* lanthanum gallium garnet (La3Ga5O12) (space group #230): r2SCAN meta-GGA bulk modulus B_0 161 GPa
* Ni5GeAs (space group #123): r2SCAN meta-GGA bulk modulus B_0 192 GPa
* Mn4H7 (space group P-43m): r2SCAN+rVV10 bulk modulus B_0 132 GPa
* Mg-Cu-Al compound MgCuAl2 (space group #63): r2SCAN meta-GGA bulk modulus B_0 87 GPa
* B2 GdAl: r2SCAN meta-GGA bulk modulus B_0 63 GPa
* SrReN3 (strontium rhenium nitride) (space group #15): r2SCAN+rVV10 bulk modulus B_0 69 GPa
* Ba3Se2S (space group #164): r2SCAN+rVV10 bulk modulus B_0 43 GPa
* Sr-Rh-Bi compound SrRhBi (space group #62): r2SCAN+rVV10 bulk modulus B_0 68 GPa
* TmMn2O5 (space group Pbam): r2SCAN meta-GGA bulk modulus B_0 186 GPa
* Ag2GaBO4 (space group #7): r2SCAN+rVV10 bulk modulus B_0 142 GPa
* CaV3O8 (space group P21/m): r2SCAN+U bulk modulus B_0 61 GPa
* C15 LuNi2: r2SCAN meta-GGA bulk modulus B_0 144 GPa